DFT results

crystal  symmetry  case  functional  calculated bandgap energy [eV]
BaIn6Pt4(100) surface  I-42m  10.6 Å thin film  r2SCAN+D3(BJ)-ATM  0.00
CoF6MgSn(11-20) surface  P312  8.0 Å thin film  DFT-PBEsol  0.33
CaCoF4  I41/a  (001) surface, 8.2 Å film  HSEsol  5.07
silver metaborate(001) surface  C2/c  3.8 Å thin film  GW (G0W0@r2SCAN)  6.56